Simulation summary

Compound  Symmetry  Method  Plasma energy [eV]  rms electron group velocity at EF [×10⁵ m/s]  Figure of merit ρ0λ [×10⁻¹⁶ Ω m²]  Minimum plasma frequency [eV]  Highest plasma frequency ωp in any direction [eV]  Resistivity × MFP along the best axis [×10⁻¹⁶ Ω m²]
ScAu3  I4/mmm  r²SCAN  5.18  6.74  13.2  4.56  5.46  12.1
BaNi₂SbAs  I4mm  r²SCAN  4.23  4.69  13.3  2.47  4.88  10.2
Rh₃Ge₂  P3̄m1  r²SCAN  5.22  7.61  14.5  5.04  5.31  14.3
Sr₃Ni₂Cu₄P₆  Immm  r²SCAN  3.68  4.87  18.4  3.18  4.38  12.5
La2Te  I4/mmm  r²SCAN+rVV10  3.54  4.23  18.2  2.15  4.06  14.6
NiRh₄Pt₄  I4/mmm  r²SCAN  6.11  4.28  6.34  6.09  6.14  6.19
La₃Ga₄Cl  I4/mcm  r²SCAN  2.61  4.54  34.4  2.48  2.86  28.5
Mg₂ScTa₃N₆  C2/m  r²SCAN  4.95  5.70  12.1  3.36  5.83  8.98
CaPtZn  Cmcm  r²SCAN  4.76  6.82  16.6  3.14  6.22  11.3
Mg₃Ag₂Bi  P4/mmm  r²SCAN  6.61  11.3  13.3  5.56  7.07  12.1
La₂Pd₅Zn₅  Pmmm  r²SCAN  4.54  5.13  13.6  3.58  5.92  8.28
BaPtGe3  I4mm  r²SCAN  4.63  7.80  18.7  4.01  4.91  17.4
NiIr₅  Pmmn  r²SCAN  4.28  2.88  8.61  4.06  4.43  7.76
BaMgGa₂Al  I4̄m2  r²SCAN  4.02  6.67  21.4  2.97  4.45  18.1
HfPdAg  Cmcm  r²SCAN  4.43  6.63  17.4  3.96  4.75  15.2
Y2Mg3Cu  R-3m  r²SCAN  3.50  4.24  17.7  3.46  3.52  17.5
Ti₃Co₂Ag  P4/mmm  r²SCAN  3.73  3.55  13.4  2.90  4.08  11.1
ErNiGa4  Cmcm  r²SCAN  4.85  7.12  16.1  3.63  5.64  12.6
LaWC₂  Pnma  r²SCAN  2.79  4.04  27.8  2.41  3.02  22.8
TiNi₁₂Si₃  P4/mmm  r²SCAN  1.84  1.64  27.2  1.60  1.95  25.6
Sc₄PtIn₃  P4/mmm  r²SCAN  3.75  4.27  16.8  2.48  4.25  13.7
Zr₂MoIn  P4/mmm  r²SCAN  3.88  4.65  16.2  3.26  4.15  14.4
AlB2-type ThAl₂  -  r²SCAN  2.18  5.21  57.3  1.94  2.28  52.8
CaRuPd₂Ga₄  R3̄m  r²SCAN  4.16  6.27  19.1  2.08  4.87  14.3